Formula & Symmetry & System & Theory & Remark & Result \\
\hline
ordered Sr0.5Ca0.5ZrO3 & P4/mmm & - & DFT-LDA & - & conduction-band effective mass 0.49 m_e \\
ordered PdNiGe0.5Si1.5 & Pm & +3% biaxial strain in the (001) plane & GGA-PBEsol & - & near-Fermi-level density of states (DOS, window half-width ≈ 0.2 eV) 0.263 states/eV per atom; ΔE vs. the undeformed cell 15.11 meV atom⁻¹; average in-plane stress (σxx + σyy)/2 (tensile > 0) 6.055 GPa \\
MnCoPt3Ni3 & Pmm2 & - & PET-OMat-S (machine-learned potential) & - & formation energy per atom -0.16 eV per atom \\
CsLiWO4 & I-4 & - & DFT-LDA & - & volume 19.0 Å^3/atom \\
EuSmCuS3 & Pnma & - & PBE+U & 4f levels left out & calculated lowest unoccupied minus highest occupied band energy on the Brillouin-zone sampling grid (can exceed the band gap, 0 if smaller than 0.1 eV) 0.96 eV \\
Zr3TaC4 & Pm-3m & - & PET-OMat-S (machine-learned potential) & - & formation energy per atom -0.86 eV per atom \\
Zn3WN4 & P2_1 & - & MACE-MPA-0 (machine-learned potential) & - & formation energy per atom -0.16 eV per atom \\
PbTiBr6 & P312 & - & r²SCAN+D3(BJ) & - & formation energy per atom -1.42 eV per atom \\
ordered ZnS0.5Se0.25Te0.25 & P3m1 & - & PET-OMat-S (machine-learned potential) & - & bulk modulus 56 GPa \\
SnWO5 & Pm & at 8 GPa & GGA-PBE & - & largest O–ligand distance in the first coordination shell 2.174 Å; volume strain εV -7.730 % \\
CaSO4 & F-43m & +2% uniaxial strain along [111] & HSE & - & calculated minimum direct band gap 6.532 eV \\
PdCo & P3m1 & - & GGA-PBE & - & volume 13.3 Å^3/atom \\